Calculations on zinc blende AlN co-doped with 25% Ca and 12.5% V on the cation sites (stress-free, one quasi-random Al30Ca12V6N48 cell) with HSE06 on r2SCAN+rVV10 geometries (remark: not checked against measurements) yield an energy relative to the rock salt phase of -185.2 meV per formula unit.
Calculations on zincblende AlN with 58.3% Sc cation substitution (stress-free, one quasi-random Sc28Al20N48 cell) with r2SCAN+rVV10 (remark: not checked against measurements) yield an energy relative to the rock salt phase of 247.7 meV per formula unit.